Computed values

cubic yttrium(III) oxide in Ia-3, #206, Ge_Y–V_O pair, net charge 0, electron spin 1/2, host Y site with 6 bonds to O averaging 2.28 Å, symmetry close to C1 by PBEsol on HSE06 geometries (remark: this charge is never the stable one) -> summed spin population Σρ(Ge) 0.35 electrons, summed spin population Σρ(O) 0.30 electrons, summed spin population Σρ(Y) 0.35 electrons